## fragmentation of gaseous BiS⁺ to Bi⁺ and neutral S
ωB97M-V//ωB97X-D3(BJ) results
remark: not checked against measurements; an atom's spin-orbit lowering may be too small
dissociation energy at 0 K: 2.67 eV

## bixbyite indium oxide, In-site Al (Al_In), indium site having 6 oxygen neighbours, mean distance 2.18 Å, excess of spin-up over spin-down worth 1 μB at charge +1 and 0 μB at charge 0, charge +1 relaxed to a metastable form
HSE06 + one-dimensional multiphonon theory results
remark: the host also self-traps holes; from an extrapolated curve; such values missed their lab check badly, and real capture can be far faster
direct multiphonon capture cross-section at 300 K (hole capture at charge 0): 5.3e-16 cm²
direct multiphonon capture cross-section at 150 K (hole capture at charge 0): 3.3e-16 cm²
direct multiphonon capture cross-section at 450 K (hole capture at charge 0): 6.9e-16 cm²
direct multiphonon capture coefficient at 300 K (hole capture at charge 0): 2.8e-09 cm³/s
activation energy of the capture cross-section near 300 K (hole capture at charge 0): 0.02 eV